With SevenNet-l3i5+D3(BJ) (machine-learned potential), we obtain for a neutral missing N atom (site 3 of 4) in Sn₃Si₃N₈ (C2) (28 atoms per supercell, pure elements as reference) an energy of formation of 2.84 eV.
Calculations on the (110) surface of Ir₅MoV₄ (P4/mmm) (thickness t = 7.7 Å) with HSE06 yield a workfunction of 4.88 eV.